Computed values

| Formula | System | Method | Remark | Frozen-orbital (initial-state) Ru 3d binding-energy shift w.r.t. the average in the interior of the electrode [eV] |
|---|---|---|---|---|
| amorphous SiO2 sandwiched between Ru(0001) electrodes with 1.1 additional O atoms/nm² | model's only Ru atom bonded to nine Ru and one Si in the electrode in a stack | PBEsol on r2SCAN geometries | atoms' shifts narrowly missed their lab check; one small model of the interface | -0.35 |